Relaxed structures from a DFT study of interstitial Fe inside the layer in free-standing monolayer 1T-SnS2

They can include metastable forms and reference structures, such as a clean host or a free molecule. Learned potentials proposed many of the starting structures, and made any amorphous part.

A slab (FeS72Sn36, charge -1, net moment 3 μB), relaxed in HSE06:
109
Lattice="21.9573 0 0 -10.9787 19.0156 0 0 0 19" pbc="T T F"
S 11.244 16.748 7.815
S 19.869 1.071 8.108
S 7.181 17.118 8.109
S 1.89 1.095 8.241
S 5.532 1.071 8.215
S 9.152 1.071 8.246
S 0.026 4.223 8.202
S 3.685 4.249 8.219
S 7.336 4.237 8.25
S 18.242 4.245 8.213
S -1.828 7.392 8.206
S 1.834 7.384 8.21
S 5.501 7.392 8.228
S 9.149 7.379 8.249
S 12.799 7.39 8.245
S 16.461 7.383 8.229
S 7.314 10.537 8.218
S 10.99 10.526 8.213
S 14.651 10.53 8.209
S -3.642 10.555 8.207
S 0 10.564 8.205
S 3.672 10.567 8.21
S 12.842 13.627 8.154
S -5.454 13.716 8.183
S -1.813 13.725 8.207
S 1.833 13.736 8.205
S 5.504 13.713 8.2
S 9.147 13.675 8.242
S -7.207 16.93 8.154
S -3.623 16.911 8.21
S 0.007 16.918 8.23
S 3.611 16.944 8.212
S 12.757 1.074 8.259
S 16.329 1.138 8.258
S 10.962 4.238 8.267
S 14.6 4.263 8.259
Fe 9.452 17.787 8.595
Sn -9.121 15.833 9.481
Sn 3.727 0.003 9.643
Sn 20.102 3.141 9.614
Sn -0.003 6.329 9.65
Sn 11.01 12.625 9.643
Sn -7.296 12.659 9.629
Sn -3.643 12.669 9.648
Sn 3.667 12.687 9.649
Sn -5.46 15.839 9.63
Sn 5.499 15.885 9.614
Sn 7.339 0.001 9.681
Sn 10.961 0.005 9.705
Sn 14.571 0.026 9.711
Sn 18.128 0.096 9.728
Sn 1.87 3.203 9.661
Sn 5.505 3.178 9.696
Sn 9.145 3.176 9.718
Sn 12.784 3.186 9.734
Sn 16.414 3.215 9.711
Sn 3.668 6.35 9.673
Sn 7.32 6.342 9.704
Sn 10.973 6.343 9.717
Sn 18.298 6.331 9.665
Sn 14.627 6.354 9.705
Sn -5.477 9.498 9.668
Sn -1.82 9.501 9.658
Sn 1.833 9.507 9.658
Sn 5.487 9.501 9.672
Sn 9.151 9.497 9.694
Sn 12.819 9.496 9.679
Sn 7.311 12.633 9.661
Sn 0.012 12.675 9.657
Sn -1.815 15.843 9.669
Sn 1.835 15.852 9.665
Sn 0.201 0.084 9.871
Sn 9.177 15.641 9.877
S -7.323 14.795 11.032
S 3.673 2.105 11.127
S -1.821 5.268 11.094
S 1.837 5.294 11.118
S 5.488 5.299 11.145
S -3.64 8.444 11.118
S 0 8.439 11.108
S 3.666 8.451 11.124
S 7.306 8.451 11.144
S 14.639 8.46 11.143
S -5.476 11.628 11.104
S -1.82 11.616 11.107
S 1.842 11.63 11.108
S 5.483 11.612 11.117
S 9.164 11.619 11.126
S 12.83 11.606 11.111
S 11.096 14.737 11.121
S -3.659 14.778 11.105
S 0.017 14.779 11.118
S 3.673 14.791 11.094
S -9.038 17.888 11.12
S -5.463 17.951 11.112
S -1.835 17.958 11.144
S 8.995 18.046 11.14
S 7.325 2.108 11.152
S 10.947 2.113 11.175
S 14.599 2.138 11.185
S 0.025 2.178 11.154
S 18.238 2.178 11.153
S 9.139 5.291 11.166
S 12.795 5.313 11.175
S 16.457 5.319 11.152
S 10.988 8.455 11.151
S 7.278 14.741 11.156
S 1.792 17.953 11.152
S 5.402 17.983 11.155
